DFT results

## Tl2CO3 [C2/m]
r²SCAN+rVV10 results
density: 7.60 g/cm³
energy above the convex hull of competing phases: -170 meV per atom
E_coh per atom: 4.74 eV per atom
measured: density = 7.1 g/cm³

## C49-TiSi2, (151) face
DFT-r2SCAN results
E_vac − EF: 4.38 eV
measured: TiSi2 (Fddd): work function = 3.95 eV